Computed values

tetragonal Al2Co2Ti (I4/mmm) by WC (remark: doubtful: the average over energy may be far from the value at the Fermi level itself, and can even change the other way) → density of states within about 0.4 eV of the Fermi level 0.929 states/eV per atom, spin polarisation near the Fermi level -29.00 %
cubic IrNbTaTi (F-43m), neutral vacancy on the tantalum sublattice, supercell of 32 atoms by r2SCAN+SOC → density of states within about 0.4 eV of the Fermi level 0.797 states/eV per atom
tetragonal CFeLa2Zn (P4/mmm), cadmium-on-zinc substitution, 1 out of 6 by PBEsol (remark: doubtful) → density of states within about 0.4 eV of the Fermi level 0.719 states/eV per atom, spin polarisation near the Fermi level -1.60 %, net spin moment of the cell 0.424 μB, largest spin moment on one atom 0.920 μB
A15 GeNb3, rhodium-on-germanium substitution, x_Rh = 25% by r2SCAN+D3(BJ)-ATM → density of states within about 0.4 eV of the Fermi level 0.910 states/eV per atom
orthorhombic HfO8RuW2 (Cmm2), nitrogen-on-oxygen substitution (site 1 of 4), 1 out of 16 by MGGAC → density of states within about 0.4 eV of the Fermi level 0.294 states/eV per atom
tetragonal In3Pd12Sn (P4/mmm) by r2SCAN+SOC → density of states within about 0.4 eV of the Fermi level 0.667 states/eV per atom
rhombohedral C3Ga2Ta5 (R-3m), chlorine-on-carbon substitution (site 2 of 2), x_Cl = 11.1% by PBEsol → density of states within about 0.4 eV of the Fermi level 0.392 states/eV per atom
tetragonal InIr2W (P4/mmm), lead-on-indium substitution, 1 out of 8 by LDA → density of states within about 0.4 eV of the Fermi level 0.487 states/eV per atom